DFT (PBEsol) gives GeSiCSn [P3m1] (under -3% of biaxial strain in the (0001) plane (on the ordered crystal's own axes)) a DOS within ~0.4 eV of E_F of 0.128 states/eV per atom. DFT (PBEsol) gives a neutral Al-on-Co antisite in CoAl2 [P-3m1] (27-atom cell) a DOS within ~0.4 eV of E_F of 0.638 states/eV per atom, a total spin moment per cell of 0.007 μB and a highest spin magnetic moment among all atomic sites of 0.001 μB. revPBE predicts that Pt substituting for Ni in LaNi2P2 [I4/mmm] (1 in 10) has a DOS within ~0.4 eV of E_F of 0.471 states/eV per atom. DFT (PBE) gives Bi substituting for Si (next to 4 C) in Si3C2Ge [I-4m2] (1 in 15) a DOS within ~0.4 eV of E_F of 0.240 states/eV per atom. DFT (PBEsol) predicts that Pb_Al in tetragonal TiCuAl₄ [I4/mmm] (1 in 16) (remark: doubtful) has a DOS within ~0.4 eV of E_F of 0.666 states/eV per atom. MS2 predicts that Ag substituting for Co in fluorite-type CoSi2 [Fm-3m] (1 in 8) has a DOS within ~0.4 eV of E_F of 0.285 states/eV per atom. DFT (r2SCAN) predicts that Vac_Nb⁰ in orthorhombic BaTaNb₂O₆ [Amm2] (30-atom cell) has a DOS within ~0.4 eV of E_F of 0.123 states/eV per atom. DFT (PBEsol) gives tetragonal LaNiSi [I4₁md] a DOS within ~0.4 eV of E_F of 0.781 states/eV per atom.